DFT results

tetragonal ordered W0.5Mo0.5Ge2 in P4/mmm, tetragonal, (110)-oriented surface, 11.7 Å slab by vdW-DF3-opt1 → WF 4.56 eV
tetragonal SrPdCuGe2 in I-4m2, tetragonal, (100)-oriented surface, 8.6 Å slab by BEEF-vdW → WF 4.06 eV
SrNi4In2 in I4/mcm, (100) surface, 7.8 Å film by vdW-DF-cx → WF 3.91 eV
tetragonal TaW2Mo4 in I4mm, tetragonal, (110)-oriented surface, 11.1 Å slab by vdW-DF2 → WF 4.83 eV
orthorhombic Ta2NbP in Cmcm, orthorhombic, (010)-oriented surface, 9.6 Å slab by r²SCAN → WF 4.34 eV
monoclinic AgSn2Bi in P21/m, monoclinic, (100)-oriented surface, 7.9 Å slab by HSE → WF 4.04 eV
tetragonal Ta4AlGe in I422, tetragonal, (100)-oriented surface, 12.5 Å slab by HSE → WF 3.72 eV
orthorhombic YB2C in Pbam, orthorhombic, (100)-oriented surface, 13.4 Å slab by GGA-PBEsol → WF 3.10 eV
hexagonal Zr3Ti3SiAs2 in P-62m, hexagonal, (10-10)-oriented surface, 17.9 Å slab by r²SCAN+SOC → WF 3.64 eV
monoclinic Sr4Mg3Zn2 in C2/m, monoclinic, (110)-oriented surface, 17.0 Å slab by GGA-PBEsol → WF 2.67 eV
Ag4Cu, (001) film, ~11 Å thick ({103} of the parent tetragonal lattice), outermost Ag replaced by Zn by GGA-PBEsol → WF 4.25 eV
trigonal Ca2NiC2 in P-3m1, trigonal, (010)-oriented surface, 6.6 Å slab by r²SCAN → WF 3.11 eV
monoclinic La3Al4Ge2 in C2/m, monoclinic, (010)-oriented surface, 4.3 Å slab by HSE → WF 3.07 eV
rhombohedral ordered In0.5Ga0.5O in R-3m, rhombohedral, (10-10)-oriented surface, 4.3 Å slab by GGA-PBEsol (remark: doubtful) → WF 4.88 eV
Cs4PtO4, (010) film, thickness t ≈ 13 Å (ordered-cell indices) by GGA-PBEsol → WF 3.40 eV
tetragonal BaAu3Ge in I4mm, tetragonal, (100)-oriented surface, 9.5 Å slab by AM05 → WF 3.28 eV
tetragonal BaLa3 in P4/mmm, tetragonal, (110)-oriented surface, 13.1 Å slab by r²SCAN+SOC → WF 2.52 eV
tetragonal Sc5Ru4Rh in P4/mmm, tetragonal, (110)-oriented surface, 9.0 Å slab by HSE → WF 3.92 eV
tetragonal MnCo5Zn2 in I4/mmm, tetragonal, (100)-oriented surface, 6.0 Å slab by r²SCAN → WF 4.83 eV
tetragonal SrIr4In6 in I-42m, tetragonal, (001)-oriented surface, 5.0 Å slab by MS0 → WF 4.31 eV
Mo3Cr in P4/mmm, (110) surface, 6.5 Å film by DFT-LDA → WF 4.95 eV
tetragonal NbRhPtCu in I-4m2, tetragonal, (100)-oriented surface, 5.9 Å slab by GGA-PBEsol → WF 4.74 eV
monoclinic AgZn4 in C2/m, monoclinic, (001)-oriented surface, 16.5 Å slab by HSE12s → WF 4.04 eV
tetragonal Y2NiZn in P4/mmm, tetragonal, (110)-oriented surface, 9.7 Å slab by HSE → WF 3.22 eV